Simulation summary

h-boron nitride (space group P6₃/mmc), pair made of H at an interstitial site and a vacant N site (Hᵢ–Va_{N}), at the measured lattice, charge +1, spin 1/2, about Cs symmetry, nucleus: N with 3 B at 1.39 to 1.47 Å, 1.39 Å from the atom with the most spin, mean of 2 alike
functional: hybrid DFT (HSE06)
remark: this charge is never the stable one
isotropic ¹⁴N hfcc: 9.52 MHz
dipolar hyperfine coupling T of ¹⁴N (A∥ = A_iso + 2T): 2.04 MHz
quadrupolar coupling constant C_Q for nitrogen-14: 0.43 MHz
electric field gradient asymmetry parameter: 0.70
spin-up minus spin-down electron count in the atom's Voronoi cell: 0.025 electrons
integrated s spin density inside the atomic PAW sphere: 0.003 electrons

Si2N2O (space group Cmc21), vacancy of N next to a vacancy of Si, charge +1, spin 1, about C1 symmetry, nucleus: N with 1 N at 1.40 Å and 2 Si at 1.87 to 1.93 Å, 3.67 Å from the atom with the most spin
functional: DD-PBE0 on HSE06 geometries
isotropic ¹⁴N hfcc: 10.7 MHz
dipolar hyperfine coupling T of ¹⁴N (A∥ = A_iso + 2T): 11.1 MHz
quadrupolar coupling constant C_Q for nitrogen-14: 4.11 MHz
spin-up minus spin-down electron count in the atom's Voronoi cell: 0.413 electrons

β-Si3N4 (space group P63/m), C on Si's site next to interstitial H, charge 0, spin 1/2, about Cs symmetry, nucleus: N with 1 C at 1.47 Å and 2 Si at 1.77 to 1.80 Å, 1.47 Å from the atom with the most spin, mean of 2 alike
functional: DD-PBE0 on HSE06 geometries
remark: this charge is never the stable one
isotropic ¹⁴N hfcc: 6.92 MHz
dipolar hyperfine coupling T of ¹⁴N (A∥ = A_iso + 2T): 3.19 MHz
spin-up minus spin-down electron count in the atom's Voronoi cell: 0.061 electrons

GaN (gallium nitride), pair made of F at an interstitial site and a vacant Ga site (Fᵢ–Va_{Ga}), charge -1, spin 1/2, about C1 symmetry, nucleus: N with 3 Ga at 1.91 to 1.93 Å, with the most spin
functional: r2SCAN on HSE06 geometries
remark: in a test radical the isotropic part was over 25% off the all-electron value
isotropic ¹⁴N hfcc: 59.9 MHz
dipolar hyperfine coupling T of ¹⁴N (A∥ = A_iso + 2T): 37.1 MHz

AlN (aluminum nitride), pair made of H at an interstitial site and C on the N site (Hᵢ–C_{N}), charge +1, spin 1/2, about Cs symmetry, nucleus: N with 4 Al at 1.85 to 1.92 Å, 3.09 Å from the atom with the most spin, mean of 2 alike
functional: r2SCAN on HSE06 geometries
remark: in a test radical the isotropic part was over 25% off the all-electron value
isotropic ¹⁴N hfcc: 4.43 MHz
dipolar hyperfine coupling T of ¹⁴N (A∥ = A_iso + 2T): 2.70 MHz